Compound & Case & Method & Remark & Formation energy of the added O (relative to O2 at 0 K, uncorrected) [eV] \\
\hline
short-circuited TiN(111)/Hf0.5Zr0.5O2(001)/TiN(111) capacitor with a polar Pca2_1 film and Ti-terminated electrodes & 8 cation planes thick, ordered alloy, rock-salt TiN strained to fit the film, abrupt single-domain model, polarization counted from cubic fluorite, polarized from bottom to top, with one added O atom between cation planes 4 and 5 from the bottom, one per 79 Å², neutral cell & PBEsol with a finer k-mesh on r2SCAN+rVV10 geometries & not checked against measurements; the added atom left the layer that it was put in; the film became distorted at an interface & -4.34 \\